LuB₃C₃ [No. 189]
functional: the study of doping limits (r2SCAN, against HSE06's band edges)
p-type Fermi level limit above E_v: 0.41 eV
n-type dopability limit below the conduction-band minimum (CBM): -0.93 eV